| Crystal | Symmetry | System | Functional | Remark | Result |
|---|---|---|---|---|---|
| SnGeS2 | - | Al substituting for Sn in a sheet, 25% Al | HSE06@PBE | - | theoretical energy of the lowest unoccupied state relative to the highest occupied state 0.650 eV; net spin magnetic moment per cell 1 μB; highest spin moment of any atom 0.151 μB |
| Sb2Te3 | R-3m | neutral Sb vacancy, 35-atom cell | HSE06 hybrid DFT | doubtful: the step to a band edge, which was taken from another method's bands, may not hold here | theoretical energy of the lowest unoccupied state relative to the highest occupied state 0.000 eV |
| In2Ga2AsSb3 | P1 | Al substituting for Ga (next to 4 Sb), 1 in 8 | WC | - | theoretical energy of the lowest unoccupied state relative to the highest occupied state 0.000 eV |
| HgZnSTe | P3m1 | neutral Hg-site vacancy (V$_\text{Hg}$), supercell size: 36 atoms | GGA-PBE | - | theoretical energy of the lowest unoccupied state relative to the highest occupied state 0.000 eV |
| CdCaPCl | Pmm2 | S replacing Cl (S$_\text{Cl}$), with 25% sulfur | GGA-PBE | - | theoretical energy of the lowest unoccupied state relative to the highest occupied state 0.000 eV |
| InSe | Pnnm | Cd replacing In (Cd$_\text{In}$), on 1 of 16 sublattice sites | GGA-PBEsol | doubtful | theoretical energy of the lowest unoccupied state relative to the highest occupied state 0.000 eV |
| GaInN$_2$ | P3m1 | neutral interstitial H (H$_\text{i}$), supercell size: 36 atoms | WC | - | theoretical energy of the lowest unoccupied state relative to the highest occupied state 0.000 eV |
| InAlAsBi | R3m | Se replacing Bi (Se$_\text{Bi}$), with 25% selenium | GGA-PBEsol | - | theoretical energy of the lowest unoccupied state relative to the highest occupied state 0.000 eV |
| InSc$_4$N$_5$ | I4/mmm | Pb replacing In (Pb$_\text{In}$), on 1 of 5 sublattice sites | DFT-LDA | - | theoretical energy of the lowest unoccupied state relative to the highest occupied state 0.000 eV |
| In$_2$PAs | P$\bar{4}$m2 | neutral As-site vacancy (V$_\text{As}$), supercell size: 32 atoms | BLYP+D3(BJ) | - | theoretical energy of the lowest unoccupied state relative to the highest occupied state 0.000 eV |
| Ge$_3$Si$_5$ | R3m | As replacing Si (As$_\text{Si}$) (site 3 of 5), on 1 of 20 sublattice sites | RPBE | - | theoretical energy of the lowest unoccupied state relative to the highest occupied state 0.000 eV |
| MoWTe$_4$ | P$\bar{6}$m2 | neutral Te-site vacancy (V$_\text{Te}$) (next to 3 Mo), supercell size: 24 atoms | rev-vdW-DF2 | - | theoretical energy of the lowest unoccupied state relative to the highest occupied state 0.143 eV |
| Cu$_4$Cl$_3$Br | P3m1 | Mg replacing Cu (Mg$_\text{Cu}$) (site 2 of 4), with 25% magnesium | r2SCAN meta-GGA | - | theoretical energy of the lowest unoccupied state relative to the highest occupied state 0.000 eV |
| Cd$_2$Pb$_3$Te$_5$ | C2/m | In replacing Cd (In$_\text{Cd}$), with 25% indium | r2SCAN meta-GGA | - | theoretical energy of the lowest unoccupied state relative to the highest occupied state 0.000 eV |
| NiCdO$_2$ | R$\bar{3}$m | - | GGA-PBE | - | theoretical energy of the lowest unoccupied state relative to the highest occupied state 0.000 eV |
| ZrSiS | Cmme | neutral Si-on-S antisite defect (Si$_\text{S}$), 24-atom supercell at +1.6% (110) epitaxial strain | GGA-PBE | - | theoretical energy of the lowest unoccupied state relative to the highest occupied state 0.000 eV |
| MoWS$_3$Te | P3m1 | Se replacing S (Se$_\text{S}$) (site 5 of 6), on 1 of 18 sublattice sites | HSE06 hybrid DFT | - | theoretical energy of the lowest unoccupied state relative to the highest occupied state 0.056 eV |
| B1 CdO | - | neutral O-site vacancy (V$_\text{O}$), supercell size: 32 atoms | GGA-PBE | - | theoretical energy of the lowest unoccupied state relative to the highest occupied state 0.144 eV |
| 2H-WSe2 | P63/mmc | Fe substituting for W, under +4.5% of biaxial strain in the (0001) plane, 25% Fe | r²SCAN+rVV10 | - | theoretical energy of the lowest unoccupied state relative to the highest occupied state 0.000 eV |
| RbLaAl2As2 | Pm | Pb substituting for As (3-fold site), 1 in 8 | GGA-PBE | - | theoretical energy of the lowest unoccupied state relative to the highest occupied state 0.000 eV |
| SnSi$_2$Ge$_3$ | I$\bar{4}$m2 | Bi replacing Sn (Bi$_\text{Sn}$), on 1 of 5 sublattice sites | GGA-PBEsol | - | theoretical energy of the lowest unoccupied state relative to the highest occupied state 0.000 eV |
| In4GaAs5 | Cm | - | PBE+D3(BJ) | - | theoretical energy of the lowest unoccupied state relative to the highest occupied state 0.000 eV |
| Ga$_2$In$_3$As$_5$ | I$\bar{4}$m2 | Te replacing As (Te$_\text{As}$) (next to 4 In), with 20% tellurium | DFT-LDA | - | theoretical energy of the lowest unoccupied state relative to the highest occupied state 0.000 eV |
| GaIn$_2$Sb$_3$ | Cm | Sn replacing Ga (Sn$_\text{Ga}$), on 1 of 5 sublattice sites | r²SCAN+D3(BJ) | - | theoretical energy of the lowest unoccupied state relative to the highest occupied state 0.000 eV |